[r2SCAN] Li at the bcc Mo Σ5 (310)[001] symmetric tilt GB, solute concentration at the boundary of 1 atom/0.78 nm² (remark: not checked against measurements): free-surface segregation energy from a substitutional site in bulk Mo (negative if bound) (solute at its most stable site on either fracture surface) = -2.27 eV